TiN(100) (clean surface), MoCl5 adsorbed on a full inhibitor layer of diethyl sulfide (bound by Et2S → C2H5S* + C2H5*; 2.2 per nm²), slab cell with a surface area of 1.78 nm² by transition-state theory on rev-vdW-DF2//r2SCAN+rVV10 (remark: not checked against measurements; with estimated vibrations) => Arrhenius parameter Ea of molecular desorption at 400 °C 2.85 eV, log10 of the first-order rate constant for molecular desorption in s⁻¹ at 250 °C -8.3, log10 of the first-order rate constant for molecular desorption in s⁻¹ at 400 °C -2.1, log10 of the first-order rate constant for molecular desorption in s⁻¹ at 550 °C 1.8
bare (010) surface plane of NiSi (Pnma indexing, shortest cell edge along b), reaction MoO2Cl2 → MoOCl2* + O*, slab cell with a surface area of 1.13 nm² by r2SCAN+rVV10 (remark: not checked against measurements; other bonds change too; the slab has a lower form) => energy of the adsorbed products relative to the separated reactants -2.79 eV
hydroxylated monoclinic HfO2(-111), with 2.3 terminal OH and 2.3 bridging OH per nm², reaction O-H* + MoF6 → O-MoF5* + HF (with that O pulled off the surface), 1.31 nm² cell, gas at 10 Pa by transition-state theory on optB88-vdW//r2SCAN+rVV10 (remark: r2SCAN+rVV10 missed its lab check on sticking probabilities; a lower path may exist; includes a rearrangement of the surface; the adsorbed and transition states count from slightly different forms of the surface; the adsorbed molecule has a nearly broken bond; with estimated vibrations) => Arrhenius activation energy at 250 °C, relative to the adsorbed state 0.58 eV, log10[k(250 °C)/s⁻¹] for the adsorbed precursor state reacting 7.6
amorphous Ta2O5 with 4.7×10¹⁴ OH/cm², reaction C2H5O* + H2O → EtOH + OH* at a full inhibitor layer of ethanol (bound by EtOH + OH* → C2H5O* + H2O; 4.7 per nm²), slab cell with a surface area of 1.27 nm² by HSE06-D3(BJ)//r2SCAN+rVV10 (remark: r2SCAN+rVV10 missed its lab check on layers' densities and losses; one patch of a glass that a learned potential made; the slab has a lower form) => ETS − EIS, with the adsorbed state as initial state (IS) 0.66 eV, transition-state energy relative to the separated reactants 0.12 eV, energy of the adsorbed products relative to the separated reactants -0.20 eV, ΔEr for non-interacting reactants going to non-interacting products 0.38 eV, product desorption energy 0.58 eV
Si(100)-2×1 fully covered by H–Si–Si–OH dimers with the same orientation along the row, reaction Si-H* + MoCl5 → Si-Cl* + MoHCl4 at a full inhibitor layer of (dimethylamino)trimethylsilane (bound by SiMe3(NMe2) + H* → SiC3H9* + C2H7N; 3.4 per nm²), less one molecule per cell,, 1.18 nm² supercell, gas pressure 10 Pa by transition-state theory on optB88-vdW//r2SCAN+rVV10 (remark: not checked against measurements; an electron may have moved between the precursor and the surface; an unconfirmed saddle; with estimated vibrations) => Arrhenius activation energy at 400 °C, relative to the adsorbed state 1.46 eV, log10[k(400 °C)/s⁻¹] for the adsorbed precursor state reacting 1.4
bare copper(111), reaction AlCl3 → AlCl2* + Cl* at a full inhibitor layer of aniline (bound by aniline → C6H6N* + ½ H2; 5.4 per nm²), slab cell with a surface area of 1.48 nm² by optB88-vdW//r2SCAN+rVV10 (remark: not checked against measurements; includes a rearrangement of the surface) => energy of the adsorbed products relative to the separated reactants -0.58 eV
bare Co(0001), reaction Ru(PhEt)(Et-chd) → Ru(Et-chd)* + PhEt* (Ru(PhEt)(Et-chd) = (1-ethyl-1,4-cyclohexadiene)(ethylbenzene)ruthenium), 1.47 nm² cell by RPBE//r2SCAN+rVV10 (remark: r2SCAN+rVV10 missed its lab check on barriers; from a constrained structure, not a true saddle; the adsorbed molecule has a nearly broken bond) => ETS − EIS, with the adsorbed state as initial state (IS) -0.25 eV
bare tungsten(110), (diisopropylamino)silane adsorbed on a full inhibitor layer of butanethiol (bound by BuSH → C4H9S* + ½ H2; 6.1 per nm²), 1.48 nm² supercell, gas pressure 10 Pa by transition-state theory on r2SCAN+rVV10 (remark: not checked against measurements; with estimated vibrations) => log10 of the equilibrium fractional coverage of the molecular (non-dissociated) precursor state at 250 °C, ignoring its reactions -10.9
bare ruthenium(0001), reaction Ru(EtCp)2 → C14H17Ru* + H* (by C-H scission; Ru(EtCp)2 = bis(ethylcyclopentadienyl)ruthenium) at a full inhibitor layer of pinacolborane (bound by HBpin → BC6H12O2* + ½ H2; 2.5 per nm²), slab cell with a surface area of 1.57 nm² by r2SCAN+rVV10 (remark: not checked against measurements) => transition-state energy relative to the separated reactants 1.18 eV, ETS − EIS, with the adsorbed state as initial state (IS) 1.83 eV, change in transition-state energy on inhibition, inhibited minus uninhibited, most favourable site on each surface 3.47 eV, energy of the adsorbed products relative to the separated reactants 0.43 eV
AlN(0001) with θ(NH2) = 0.75 and θ(NH3) = 0.25 on top-layer Al, holding the chemisorbed fragment from N-H* + MoO2Br2 → N-MoO2Br* + HBr, H2 adsorbed, slab cell with a surface area of 1.00 nm² by transition-state theory on HSE06-D3(BJ)//r2SCAN+rVV10 (remark: not checked against measurements; the polar slab has an unscreened field; the precursor's own reaction is doubtful) => Arrhenius parameter Ea of molecular desorption at 250 °C 0.01 eV, log10 of the first-order rate constant for molecular desorption in s⁻¹ at 150 °C 12.5, log10 of the first-order rate constant for molecular desorption in s⁻¹ at 250 °C 12.6, log10 of the first-order rate constant for molecular desorption in s⁻¹ at 350 °C 12.6, log10 of the first-order rate constant for molecular desorption in s⁻¹ at 450 °C 12.5
a-Si3N4 surface bearing 4.3 NH2 groups and 4.3 NH groups per nm², reaction [C6H5O]* + HfCl4 → Cl* + [C6H5O]HfCl3 at a full inhibitor layer of phenol (bound by phenol → C6H5O* + H*; 1.7 per nm²), 1.16 nm² supercell, gas pressure 10 Pa by transition-state theory on HSE06-D3(BJ)//r2SCAN+rVV10 (remark: not checked against measurements; its edge-sharing tetrahedra may be unusually reactive; one patch of a glass that a learned potential made; the slab has a lower form; with estimated vibrations) => log10[k(250 °C)/s⁻¹] for the adsorbed precursor state reacting -7.7
amorphous SiO2 with 4.1×10¹⁴ OH/cm², tricarbonyl(trimethylenemethane)ruthenium adsorbed on a full inhibitor layer of phenol (bound by phenol + OH* → C6H5O* + H2O; 4.1 per nm²), slab cell with a surface area of 1.45 nm² by HSE06-D3(BJ)//r2SCAN+rVV10 (remark: not checked against measurements; one patch of a glass that a learned potential made; the slab has a lower form) => E_ads of the molecule (negative = bound) -0.54 eV
4H-SiC(0001), with one H on each top Si atom, reaction Ru(tmm)(CO)3 → Ru(tmm)(CO)2* + CO (Ru(tmm)(CO)3 = tricarbonyl(trimethylenemethane)ruthenium), 0.98 nm² cell by optB88-vdW//r2SCAN+rVV10 (remark: r2SCAN+rVV10 missed its lab check on barriers; on the hexagonally stacked one of this polytype's two terraces) => ETS − EIS, with the adsorbed state as initial state (IS) 1.79 eV, transition-state energy relative to the separated reactants 1.33 eV
wurtzite-type CoO(0001) surface with a bridging OH coverage of 5.7 nm⁻² (model of the native oxide of Co), tetrakis(dimethylamido)hafnium adsorbed on a full inhibitor layer of ethanol (bound by EtOH + OH* → C2H5O* + H2O; 5.7 per nm²), less one molecule per cell,, slab cell with a surface area of 1.40 nm² by transition-state theory on r2SCAN+rVV10 (remark: not checked against measurements; with estimated vibrations) => log10 of the first-order rate constant for molecular desorption in s⁻¹ at 150 °C 12.5
Si0.5Ge0.5(100)-(2×1) slab with one Cl adsorbed on each atom of the surface dimers, reaction PH2(tBu) → PH(tBu)* + H* (PH2(tBu) = (tert-butyl)phosphine), slab cell with a surface area of 1.22 nm² by optB88-vdW//r2SCAN+rVV10 (remark: r2SCAN+rVV10 missed its lab check on barriers; a lower, reacted state exists; one random arrangement of the alloy) => ETS − EIS, with the adsorbed state as initial state (IS) 1.07 eV
amorphous Al2O3 with 7.2×10¹⁴ OH/cm², reaction O-H* + AlMe2(OiPr) → O-AlMe2* + iPrOH (AlMe2(OiPr) = isopropoxodimethylaluminium) at a full inhibitor layer of aniline (bound by aniline + OH* → C6H6N* + H2O; 4.5 per nm²), less one molecule per cell,, 1.11 nm² supercell, gas pressure 10 Pa by transition-state theory on HSE06-D3(BJ)//r2SCAN+rVV10 (remark: not checked against measurements; from a constrained structure, not a true saddle; one patch of a glass that a learned potential made; the slab has a lower form; the top may be a constrained point on the way into the layer; with estimated vibrations) => log10[k(250 °C)/s⁻¹] for the adsorbed precursor state reacting 1.1